Q: What does r2SCAN+rVV10 give for a loss peak (mostly the O-H stretch of weakly hydrogen-bonded OH bonded to Si) in the infrared difference spectrum (after less before, reacting groups only, field normal to the surface, 20 cm-1 line width) of the step O-Ru(C5H5)* + H2O + H2O → O-Ru(OH)* + CpH + H2O (earlier: RuCp2 binds at O-H and loses Cp as CpH) on OH-terminated α-cristobalite SiO2(101) with 4.9 single Si-OH groups per nm² (simulation cell of 1.6 nm²) (remark: not checked against measurements; the product may have lower forms)?
A: The infrared intensity lost (per cell, as that of one line of the same height) is 11 km/mol.

Task: estimate the r2SCAN+rVV10 result for a loss peak (mostly the scissor of NH2 bonded to Si) in the infrared difference spectrum (after less before, reacting groups only, field normal to the surface, 20 cm-1 line width) of the step N-H* + HfCl4 → N-HfCl3* + HCl on amorphous Si3N4 surface terminated with 4.3 NH2 and 4.3 NH groups per nm² (simulation cell of 1.2 nm²) (remark: not checked against measurements; one small patch, and a learned potential made the glass; the product may have lower forms).
Answer: infrared intensity lost (per cell, as that of one line of the same height) 59 km/mol